Calculated properties

At the GGA-PBEsol level, alpha-LiAlO2 in R-3m, no. 166 (+1% uniaxial strain along [0001], other dimensions held) shows a strain energy of 0.482 meV atom⁻¹ and a uniaxial stress (+ tensile, − compressive) of 2.535 GPa. According to GGA-PBE, ordered BaZr0.5Ti0.5O3 in P4mm, no. 99 has an atomic volume of 14.5 Å^3/atom. According to HSE, AlGaAs2 in Cm has a calculated electronic band gap of 1.53 eV. According to GGA-PBEsol, CdCoO2 in R-3m, no. 166 has an a-axis lattice constant of 3.065 Å, a lattice parameter c of 16.10 Å, a D_calc of 7.732 g/cm³, an avg. NN distance rNN of 2.171 Å, a minimum distance from O to its nearest neighbors of 2.117 Å and a longest O bond length in the first coordination shell of 2.334 Å.